Simulation summary

r²SCAN run on CoNi2Sb (P4/mmm, no. 123), neutral V_Sb, calculated in a cell of 32 atoms finished: N(E) within ~0.4 eV of EF = 0.681 states/eV per atom, spin polarisation near the Fermi level = -26.43 %, total spin magnetic moment of the cell = 16.96 μB, maximum site-projected spin moment = 1.762 μB